Simulation summary

## zinc blende ZnTe, defect pair of N replacing Te and P replacing Te
DFT-HSE06 results
complex binding energy for E_F = E_v + E_g/2 (isolated defects minus complex): -0.42 eV
complex binding energy for n-type limit, E_F = E_c (isolated defects minus complex): -0.42 eV
complex binding energy for neutral defects (isolated defects minus complex): 0.20 eV

## elemental silicon (Si), diffusion of Si-site In via Si vacancies, diamond-cubic, -1 charge state
DFT-r2SCAN results
remark: In r2SCAN, at the lowest form, the triplet lies only +0.02 eV from the closed shell before it relaxes, and it has a path only in the smaller cell; this method missed its lab check
activation energy for 3D migration: 2.16 eV